First-principles data

At the rVV10 level, an isolated sheet of SnH2F2 (P21, No. 4) (1L) shows an electron affinity of 2.00 eV.
According to r2SCAN, the (101) surface plane of Sc5Cu4Al (P4/mmm, No. 123) (12.6 Å thick) has a surface formation energy of 1.70 J/m^2.
At the PBEsol level, the (11-20) surface plane of Nb4W2Mo3 (P-3m1, No. 164) (4.5 Å thick) shows a density of states N(E) averaged over approximately EF ± 0.2 eV of 1.408 states/eV per atom.
At the LDA level, the (010) surface of Ca2GeS4 (Fddd) (12.1 Å film) (remark: doubtful: it includes the strain energy of another functional's geometry) shows a surface formation energy of 0.70 J/m^2.
According to BEEF-vdW, B2NP (P-4m2, No. 115) has a bulk modulus B of 223 GPa.
According to PET-MAD-S 1.6 (machine-learned potential), RbAlF2Cl2 (P4/mmm) has a bulk modulus B of 56 GPa.
At the SevenNet-l3i5 (machine-learned potential) level, a neutral F interstitial in Sc2IrO6 (P42/mnm) (36-atom cell, from the pure elements) shows an E_form of -0.44 eV.
According to HSE06, the point defect Sb_Se in Rb2CdSe2O6 (R-3m, No. 166) (1 of 6 replaced) has an a-axis length of 5.848 angstrom, a unit-cell parameter c of 19.87 angstrom, an average distance from the dopant site to its 3 nearest neighbors of 1.878 angstrom and a ΔV/V (per-atom volumes) of 2.113 %.
According to Hartree-Fock, the point defect V_H⁰ (site 1 of 2) in H3CuZnO3Cl (P21/m, No. 11) (36-site supercell) has a calculated E_LUMO − E_HOMO of 12.48 eV.
At the PBEsol level, the point defect Zn_Al (site 4 of 4) in WMoPtAl9 (P312, No. 149) (1 of 27 replaced) shows a ΔE_sub of 0.16 eV.
At the HSE12 level, Ni9Pb2Ge (P-3m1) shows a calculated energy gap of 0.00 eV.
According to r2SCAN, TiNbMo2 (F-43m, No. 216) has a density of states N(E) averaged over approximately EF ± 0.4 eV of 1.096 states/eV per atom.
According to LDA, Sc substituting for Ti (site 4 of 5) in Nb3Ti5C8 (R3m) (20% Sc) has a density of states N(E) averaged over approximately EF ± 0.4 eV of 0.271 states/eV per atom.
According to r2SCAN, Y2AgCu4Ga3 (P-4m2) has an a-axis length of 4.108 angstrom and a unit-cell parameter c of 10.21 angstrom.
At the r2SCAN level, ScZr4Cu (P4/mmm, No. 123) shows an E_f of -0.04 eV per atom.
According to TM, Hg substituting for Ga in Fe3Ga2 (R-3m) (1 in 14) has a density of states N(E) averaged over approximately EF ± 0.4 eV of 0.628 states/eV per atom, a DOS spin polarization near EF of -31.16 %, a total spin moment per cell of 45.7 μB and a highest spin magnetic moment among all atomic sites of 2.363 μB.
At the r2SCAN level, the point defect V_Ga⁰ in BaGa (P63/mmc, No. 194) (24-site supercell) shows an average outward relaxation of the first-neighbor shell around the defect of 0.072 angstrom and a largest host-atom relaxation distance of 1.157 angstrom.
At the r2SCAN+D3(BJ) level, the point defect N_O (2-fold site) in indium titanate (Cmcm, No. 63) (1 of 30 replaced) shows a total spin moment per cell of 1 μB and a highest spin magnetic moment among all atomic sites of 0.652 μB.
According to PET-OMAD-S (machine-learned potential), the (101) surface plane of Ti5WRu4 (P4/mmm, No. 123) (9.0 Å thick) has a surface formation energy of 3.02 J/m^2.
According to PET-MAD-S 1.6 (machine-learned potential), Ta10Ge7 (P-31m) has a min. optical phonon freq. at Γ (imag. as negative) of 71.62 cm⁻¹.
According to r2SCAN, Co4PtNi (P6/mmm, No. 191) has a density of states N(E) averaged over approximately EF ± 0.4 eV of 0.778 states/eV per atom, a DOS spin polarization near EF of -70.17 % and a highest spin magnetic moment among all atomic sites of 2.104 μB.
At the r2SCAN level, a vanadium-for-W substitution in α-tungstia (P4/nmm, No. 129) (1 of 8 replaced) shows an a-axis length of 5.307 angstrom, a unit-cell parameter c of 3.928 angstrom, an average distance from the dopant site to its 5 nearest neighbors of 1.833 angstrom and a ΔV/V (per-atom volumes) of -0.793 %.
According to PBEsol, the (110) surface of Mg2ScZn (P4mm) (8.9 Å film) has a surface formation energy of 1.00 J/m^2.
At the EAM (force field) level, the (010) surface of Ag2CuAl4 (Imm2) (9.6 Å film) (remark: doubtful: the cell's symmetry or starting geometry may have kept it from a lower structure) shows a surface formation energy of 1.08 J/m^2.